When Zn on the Sn site (ZnSn) in BaZn3Sn4O12 [Im-3] (at the defect's most favorable μ limit) is calculated with r2SCAN with HSE06 band edges, the formation energy with Fermi level in mid gap is 2.89 eV.

We ran r2SCAN+rVV10 on BaPt2P(116) [I41/amd] (outermost layer Pt, subsurface BaPtP) and found that its work function is 3.91 eV.

When Mn at the Sb position (MnSb) in Sb2S3 [C2/m] (Wyck. 4i, x/a = 0.13, y/b = 0, z/c = 0.49) is calculated with r2SCAN+rVV10 with HSE06 band edges (remark: further charges may be stable), the zero phonon line (electron capture at charge 0) is 0.99 eV, the relaxation energy (electron capture at charge 0) is 0.54 eV, the mean phonon energy (electron capture at charge 0) is 29 meV, the lower bound on the Huang Rhys factor (electron capture at charge 0) is 18.4, the classical barrier to nonradiative capture (electron capture at charge 0) is 0.10 eV and the emission peak if radiative (electron capture at charge 0) is 0.45 eV.

We ran HSE06 on the (102) surface of Cu2InAlSe4 [I-4] (ending in Se over Cu2InAlSe2, from the bulk band edges) and found that its ionization energy is 5.84 eV.

We ran r2SCAN on the (101) surface of Y4GeS3 [I4/mmm] (ending in YS over YGe) and found that its work function is 2.65 eV.

We ran r2SCAN with HSE06 band edges on N vacancy in InAlN2 [Pmc21] (site 2a at 0 0.19 0.59) (remark: further charges may be stable) and found that its unpaired electrons (charge +3) is 0.00, its unpaired electrons (charge +2) is 1 and its unpaired electrons (charge +1) is 0.00.

We ran HSE06 on Li at the Sr position (LiSr) in SrIn2O4 [Pnma] and found that its transition level above valence band (+1/-1) is 1.08 eV and its transition level below conduction band (+1/-1) is 2.40 eV.

When a random solid solution of Sr3VRuO7 [I4/mmm] is calculated with HSE06, the calculated band gap is 0.60 eV.

We ran r2SCAN with HSE06 band edges on a missing Hf atom (VHf) in polar orthorhombic HfO2 [Pca21] and found that its unpaired electrons (charge +3) is 1, its unpaired electrons (charge +1) is 1, its unpaired electrons (charge 0) is 0.00, its unpaired electrons (charge -1) is 1, its unpaired electrons (charge -3) is 1 and its unpaired electrons (charge -4) is 0.00.

We ran HSE06 on MgHgS2(10-10) [P3m1] (outermost layer HgS, subsurface MgS, from the bulk band edges) and found that its electron affinity is 4.87 eV.

When a neutral missing Mg atom (VMg) in BaSr2MgSi2O8 [P-3m1] (Mg-rich growth conditions) is calculated with r2SCAN, the unrelaxed formation energy is 10.81 eV and the change of net moment is 1.9 μB.

When a Mg–vacancy defect pair (MgIn–VIn) in zinc-blende InP is calculated with r2SCAN (remark: Mg_In–v_In can rearrange into a lower defect; v_In can rearrange into a lower defect), the binding energy (positive if they attract) (Mg_In(-1) + v_In(-2) → Mg_In–v_In(-3)) is -0.36 eV.

When Sr3In2P4 [Pnnm] is calculated with r2SCAN+rVV10, the nearest neighbours (In–P) is 2.57 Å and the nearest neighbours (Sr–P) is 3.01 Å.

When Mg on the Li site (MgLi) in LiMg4Os2H13 [P63/mmc] (chemical potential limit: equilibrium with host decomposition phases) is calculated with r2SCAN with HSE06 band edges (remark: further charges may be stable), the formation energy with Fermi level in mid gap is -0.54 eV.

We ran r2SCAN with HSE06 band edges on Cl at the O position (ClO) in SnTa2O6 [C2/c] (site (0.07, 0.08, 0.59), multiplicity 8, Wyckoff letter f) and found that its emission width at 300 K (hole capture at charge 0) is 0.61 eV.

We ran HSE06 on the (011) surface of BaY2NiO5 [Immm] (ending in half a plane of Ba over O, from the bulk band edges) and found that its ionization energy is 3.58 eV.